DFT results

B3LYP-D4/C-PCM with 12 explicit outer waters predicts that the triply charged cation [Rh(C<sub>2</sub>H<sub>3</sub>N<sub>3</sub>)(H<sub>2</sub>O)<sub>5</sub>]³⁺ in water (octahedral, singlet, ligand bound by 1 ring N, protonated at ring N; ligand, in any protonation state: 1,2,4-triazole) has an avg. d(Rh–N_ring) of 1.994 angstrom, a ⟨r(Rh–OH2)⟩ of 2.057 angstrom, a number of solute–outer water hydrogen bonds with the solute as donor of 11 and a no. of H-bonds accepted from outer H₂O of 3.